Simulation summary

HSE06 run on H-decorated O vacancy near the interface of amorphous Al2O3 on amorphous SiO2, at a depth of 1.2 Å in amorphous Al2O3 from interface 1 (remark: one site in one model; a metastable level; this method missed its lab check) finished: 0/-1 CTL referenced to the VBM of amorphous Al2O3 = 3.55 eV